Computed values

SiO2/Si(001), Si atom (bonded to 1 Cl at 2.06 Å and 3 Si at 2.32 to 2.41 Å; bonded to the added Cl; 0.8 Å into the Si from the interface) at a Si dangling bond (backed by three Si, a model of the Pb1 centre) with added Cl (charge 0; at the interface) in a stack; r2SCAN ΔSCF on HSE06 geometries (remark: atoms' shifts narrowly missed their lab check; one small model of the interface; the frozen core made Si's shifts 12% too large in test molecules); Si 2p chemical shift relative to the same atom in the absence of the defect 0.68 eV
bixbyite In2O3 (space group Ia-3), F on O's site next to Si on In's site, charge +2, on the In site with 6 O at 2.13 to 2.23 Å, atom: Si with 4 O at 1.67 to 1.70 Å, part of the defect; r2SCAN ΔSCF (remark: such values missed their lab check; the frozen core may make Si's shifts 10 to 20% too large); Si 2p BE shift referenced to the silicon-on-indium defect with charge +1 -0.08 eV; initial-state contribution to the Si 2p core-level shift relative to substitutional Si on the In site in charge state +1 -0.38 eV; final-state screening term in ΔEB(Si 2p) relative to Si_In(q = +1) 0.30 eV